DFT results

[DFT-r2SCAN] GaAlTe₃ (Cm): calculated band gap = 0.46 eV
[DFT-PBEsol] ordered In₀.₂₅Al₀.₅Ga₀.₂₅P₀.₂₅As₀.₇₅ (Pm), +1% (001) biaxial strain: calculated band gap = 0.97 eV